{"compound": "c-Si", "system": "hydrogen-sulfur pair (H_i–S_Si), charge 0, spin 1/2, about C3v symmetry, nucleus: Si with 4 Si at 2.35 to 2.36 Å, 3.86 Å from the atom with the most spin, mean of 3 alike", "method": "PBEsol on HSE06 geometries", "remark": "the cell is far too small for this state", "site spin magnetisation (Voronoi-cell integration) [electrons]": 0.009}
{"compound": "alpha-Al2O3", "space_group": "R-3c", "system": "chlorine-calcium pair (ClO–CaAl), charge +1, spin 1/2, about C1 symmetry, nucleus: Al with 6 O at 1.85 to 1.97 Å, 1.87 Å from the atom with the most spin", "method": "HSE06", "site spin magnetisation (Voronoi-cell integration) [electrons]": -0.005, "PAW-sphere s spin population of the atom [electrons]": -0.001, "p-projected spin magnetization within the atom's PAW sphere [electrons]": -0.003, "integrated d spin density inside the atomic PAW sphere [electrons]": -0.001}
{"compound": "V2AlC", "space_group": "P6_3/mmc", "system": "N bound to the C vacancy, N next to 6 V", "method": "r2SCAN", "remark": "not checked against measurements", "ZPE-uncorrected E_bind(N_i–vacancy) with attraction taken as positive [eV]": 3.12, "E_bind(N_i–vacancy) incl. ZPE (attraction positive) [eV]": 3.12}
{"compound": "orthorhombic Sb2S3", "system": "platinum substituting for antimony (PtSb), on the 4c site with 5 S neighbours at a mean 2.70 Å", "method": "r2SCAN+rVV10", "remark": "this charge state isn't settled", "distance between Pt and its nearest neighbor S in the +1 charge state [angstrom]": 2.34, "Pt displacement from the ideal lattice site, charge state +1 [angstrom]": 0.40, "distance between Pt and its nearest neighbor S in the 0 charge state [angstrom]": 2.38, "Pt displacement from the ideal lattice site, charge state 0 [angstrom]": 0.35, "distance between Pt and its nearest neighbor S in the -1 charge state [angstrom]": 2.36, "Pt displacement from the ideal lattice site, charge state -1 [angstrom]": 0.15}